Computed values

compound & symmetry & case & method & remark & result \\
\hline
GaN & - & nitrogen-aluminum pair (Nᵢ–Al(Ga)), most stable configuration of each charge state & r²SCAN & not checked against measurements & relaxation volume (charge -1, Fermi level at the valence band top) 9.3 Å³; relaxation volume (charge -1, Fermi level at the conduction band bottom) 3.6 Å³; slope of the formation energy with tensile biaxial strain in the (001) plane (charge -1, Fermi level at the valence band top) -233 meV/%; slope of the formation energy with tensile strain under uniaxial stress along [100] (charge -1, Fermi level at the valence band top, minimum over orientations) -116 meV/%; slope of the formation energy with tensile strain under uniaxial stress along [100] (charge -1, Fermi level at the valence band top, maximum over orientations) -23 meV/% \\
4H-SiC & - & oxygen-germanium pair (O(C)–Ge(Si)), most stable configuration of each charge state & DD-r²SCAN & not checked against measurements & relaxation volume (charge +1, Fermi level at the valence band top) 3.6 Å³; relaxation volume (charge +1, Fermi level at the conduction band bottom) 4.1 Å³; slope of the formation energy with tensile biaxial strain in the (001) plane (charge +1, Fermi level at the valence band top) -166 meV/%; slope of the formation energy with tensile strain under uniaxial stress along [100] (charge +1, Fermi level at the valence band top, minimum over orientations) -99 meV/%; slope of the formation energy with tensile strain under uniaxial stress along [100] (charge +1, Fermi level at the valence band top, maximum over orientations) 0 meV/% \\
HfC & Fm-3m & interstitial F, most stable site, F takes a site of C and pushes that atom out, F next to 6 Hf and 1 C, host C displaced off the lattice sites & r²SCAN & rough, from a coarse k-mesh & relaxation volume 9.9 Å³ \\
alpha-quartz SiO2 & P3221 & C on O's site next to Mg on Si's site, in its lowest form at each charge & HSE06 & depends on the cell's size; not checked against measurements & relaxation volume (charge +1, Fermi level at the valence band top) -43.5 Å³; relaxation volume (charge +1, Fermi level at the conduction band bottom) -26.7 Å³ \\
monoclinic HfO₂ & P2₁/c, No. 14 & tungsten-sulfur pair (W(Hf)–S(O)), most stable configuration of each charge state & r²SCAN & not checked against measurements & relaxation volume (charge +2, Fermi level at the valence band top) -1.8 Å³; relaxation volume (charge +2, Fermi level at the conduction band bottom) -0.1 Å³; slope of the formation energy with tensile biaxial strain in the (001) plane (charge +2, Fermi level at the valence band top) -144 meV/%; slope of the formation energy with tensile strain under uniaxial stress along [100] (charge +2, Fermi level at the valence band top) 78 meV/% \\
θ-Al₂O₃ & - & silicon interstitial, at the lowest point of the migration energy curve & GGA-PBEsol & not checked against measurements & relaxation volume (charge 0) 19.2 Å³ \\
hafnon (HfSiO₄) & - & silicon-aluminum pair (Si(Hf)–Al(Si)), most stable configuration of each charge state & DD-r²SCAN & the pair may not be bound; not checked against measurements & relaxation volume (charge -3, Fermi level at the valence band top) 16.8 Å³; relaxation volume (charge -3, Fermi level at the conduction band bottom) 5.1 Å³; slope of the formation energy with tensile biaxial strain in the (001) plane (charge -3, Fermi level at the valence band top) -253 meV/%; slope of the formation energy with tensile strain under uniaxial stress along [100] (charge -3, Fermi level at the valence band top, minimum over orientations) -126 meV/%; slope of the formation energy with tensile strain under uniaxial stress along [100] (charge -3, Fermi level at the valence band top, maximum over orientations) -114 meV/% \\
AlN & - & yttrium-silicon pair (Y(Al)–Si(Al)), most stable configuration of each charge state & HSE06 & not checked against measurements & relaxation volume (charge -1, Fermi level at the valence band top) 13.8 Å³; relaxation volume (charge -1, Fermi level at the conduction band bottom) 6.8 Å³; slope of the formation energy with tensile biaxial strain in the (001) plane (charge -1, Fermi level at the valence band top) -378 meV/%; slope of the formation energy with tensile strain under uniaxial stress along [100] (charge -1, Fermi level at the valence band top, minimum over orientations) -170 meV/%; slope of the formation energy with tensile strain under uniaxial stress along [100] (charge -1, Fermi level at the valence band top, maximum over orientations) -83 meV/% \\